Calculated properties

compound & case & functional & remark & result \\
\hline
aqueous cleavage of the Si-O bond of SiH-O at a corner of the cage Si4O6, whose other corners bear H (a cluster model of hydrogen silsesquioxane) by water & in neat water with 3 additional explicit waters, associative route & ωB97M-V/SMD//B3LYP-D4 & this method missed its lab check; the change with temperature is unreliable & Gibbs energy barrier at 80 °C (largest rise from the reactants or any minimum reached first) 62.1 kJ/mol; log10 of the Eyring rate per bond in s⁻¹ (80 °C, in pure water) 3.7; Gibbs energy barrier at 160 °C (largest rise from the reactants or any minimum reached first) 75.4 kJ/mol; log10 of the Eyring rate per bond in s⁻¹ (160 °C, in pure water) 3.9 \\
aqueous cleavage of the Si-O bond of SiF3-OB(OH)3⁻ (a cluster model of borosilicate glass) by acid hydrolysis with H3O⁺ & microsolvated by 3 extra waters, 1 mol/L etchant, associative route & ωB97M-V/SMD//B3LYP-D4 & this method missed its lab check; the change with temperature is unreliable & Gibbs energy barrier at 80 °C (largest rise from the reactants or any minimum reached first) 33.3 kJ/mol; log10 of the Eyring rate per bond in s⁻¹ (80 °C, 1 mol/L of etchant) 7.9; Gibbs energy barrier at 160 °C (largest rise from the reactants or any minimum reached first) 51.1 kJ/mol; log10 of the Eyring rate per bond in s⁻¹ (160 °C, 1 mol/L of etchant) 6.8 \\
breaking of the Si-N bond of the SiN_x model cluster Si(NH$_{2}$)$_{2}$(OH)-N(SiH$_{3}$)$_{2}$ by the HF/H$_{3}$O⁺ pair in water & 1 M pre-complexed etchant, +3 explicit H2O, associative route & ωB97M-V/SMD//B3LYP-D4 & this method missed its lab check; the change with temperature is unreliable; probably overstates the barrier, as another protonated group would leave first; ωB97M-V's Si-N barriers are far below those from measured etch rates & Gibbs energy barrier at 80 °C (largest rise from the reactants or any minimum reached first) 45.1 kJ/mol; log10 of the Eyring rate per bond in s⁻¹ (80 °C, 1 mol/L of preassociated etchant) 6.2 \\
the aqueous cleavage of the P-O bond of PH(O)(OCH2CH3)-OCH2CH3 by OH⁻ & 3 further explicit waters, etchant at 1 mol/L, associative path & ωB97M-V/SMD//B3LYP-D4 & this method missed its lab check; the change with temperature is unreliable & Gibbs energy barrier at 80 °C (largest rise from the reactants or any minimum reached first) 77.3 kJ/mol; log10 of the Eyring rate per bond in s⁻¹ (80 °C, 1 mol/L of etchant) 1.4 \\
rupture of the Si–N bond of Si(NH$_{2}$)$_{3}$-N(SiH$_{3}$)$_{2}$ (a model cluster for silicon nitride) by a water molecule with the aid of the F⁻ anion in aqueous solution & microsolvated by 3 extra waters, 1 mol/L etchant, associative route & ωB97M-V/SMD//B3LYP-D4 & this method missed its lab check; the change with temperature is unreliable; ωB97M-V's Si-N barriers are far below those from measured etch rates & Gibbs energy barrier at 80 °C (largest rise from the reactants or any minimum reached first) 105.5 kJ/mol; log10 of the Eyring rate per bond in s⁻¹ (80 °C, 1 mol/L of etchant) -2.7 \\
the aqueous cleavage of the Hf-O bond of Hf(OH)3-OHf(OH)3 (a cluster model of HfO2) by HF2⁻ & 2 further explicit waters, etchant at 1 mol/L, a path on which the metal first binds the new group & ωB97M-V/SMD//B3LYP-D4 & this method missed its lab check; the change with temperature is unreliable; the metal has fewer neighbors than in many solids, so may react far more easily than its film; the metal may hold too few waters; ωB97M-V's barriers on metals are below measured ones; forms with a further bridge, which can be much lower, were left out & Gibbs energy barrier at 80 °C (largest rise from the reactants or any minimum reached first) 63.9 kJ/mol; log10 of the Eyring rate per bond in s⁻¹ (80 °C, 1 mol/L of etchant) 3.4 \\
SiH(OH)-Si bond cleavage on model Si(100) (edge of a Si10 cage, H caps, etchant: F⁻, solvent: water) & microsolvated by 3 extra waters, 1 mol/L etchant, associative route & ωB97M-V/SMD//B3LYP-D4 & this method missed its lab check; the change with temperature is unreliable & Gibbs energy barrier at 80 °C (largest rise from the reactants or any minimum reached first) 56.2 kJ/mol; log10 of the Eyring rate per bond in s⁻¹ (80 °C, 1 mol/L of etchant) 4.6 \\
aqueous Ge–Ge bond scission in the Ge model cluster GeH(GeH$_{3}$)$_{2}$–GeH$_{3}$ by HF & explicit solvation by 3 extra waters, 1 molar etchant, direct channel, not via an adduct & ωB97M-V/SMD//B3LYP-D4 & this method missed its lab check; the change with temperature is unreliable; ωB97M-V's barriers for Ge and SiGe are far above those from measured etch rates & Gibbs energy barrier at 80 °C (largest rise from the reactants or any minimum reached first) 173.8 kJ/mol; log10 of the Eyring rate per bond in s⁻¹ (80 °C, 1 mol/L of etchant) -12.8 \\
the aqueous oxidation of the Si-Si bond of SiH2(OH)-SiH2F (a cluster model of silicon) by peracetic acid & 3 further explicit waters, etchant at 1 mol/L, multistep oxidation & ωB97M-V/SMD//B3LYP-D4 & this method missed its lab check; the change with temperature is unreliable & Gibbs energy barrier at 80 °C (largest rise from the reactants or any minimum reached first) 75.5 kJ/mol; log10 of the Eyring rate per bond in s⁻¹ (80 °C, 1 mol/L of etchant) 1.7 \\
oxidation of the germanium model compound GeH(GeH$_{3}$)(OH)–GeH$_{3}$ at its Ge–Ge bond by the HO$_{2}$⁻ anion in water & single-step oxidation in 1 M etchant, 3 extra water molecules treated explicitly & ωB97M-V/SMD//B3LYP-D4 & this method missed its lab check; the change with temperature is unreliable; ωB97M-V's barriers for Ge and SiGe are far above those from measured etch rates & Gibbs energy barrier at 80 °C (largest rise from the reactants or any minimum reached first) 92.7 kJ/mol; log10 of the Eyring rate per bond in s⁻¹ (80 °C, 1 mol/L of etchant) -0.8 \\
the aqueous cleavage of the Ge-Ge bond of Ge(GeH3)2F-GeH3 (a cluster model of germanium) by water & 3 further explicit waters, in pure water, direct path with no adduct & ωB97M-V/SMD//B3LYP-D4 & this method missed its lab check; the change with temperature is unreliable; a lower path may exist; ωB97M-V's barriers for Ge and SiGe are far above those from measured etch rates & Gibbs energy barrier at 80 °C (largest rise from the reactants or any minimum reached first) 160.0 kJ/mol; log10 of the Eyring rate per bond in s⁻¹ (80 °C, in pure water) -10.8; Gibbs energy barrier at 160 °C (largest rise from the reactants or any minimum reached first) 172.5 kJ/mol; log10 of the Eyring rate per bond in s⁻¹ (160 °C, in pure water) -7.8 \\
the aqueous cleavage of the Si-Si bond of SiH2(SiH3)-SiH3 (a cluster model of silicon) by F⁻ & 1 further explicit water, etchant at 1 mol/L, associative path & ωB97M-V/SMD//B3LYP-D4 & this method missed its lab check; the change with temperature is unreliable; rough, as its top isn't a saddle; with so few waters the separated reactants lie too high, so the etchant seems too reactive & Gibbs energy barrier at 80 °C (largest rise from the reactants or any minimum reached first) 63.5 kJ/mol; log10 of the Eyring rate per bond in s⁻¹ (80 °C, 1 mol/L of etchant) 3.5 \\